Calculated properties

W substituting for Mo at the (112)[1-10] symmetric tilt grain boundary in C11b MoSi2, substituting on the most compressed Mo site, one solute atom per 0.82 nm² by r2SCAN (remark: not checked against measurements) => solute segregation energy, referenced to a substitutional site in bulk MoSi$_2$ (negative values favour segregation) 0.02 eV